DFT (r2SCAN) gives RhSbS [P2$_{1}$3] a density of 7.63 g/cm³, an energy above competing phases of -131 meV/atom and a cohesive energy of 4.32 eV/atom. As measured, it has a density of 7.79 g/cm³ (pyrite type, 298 K, ordered, X-ray density).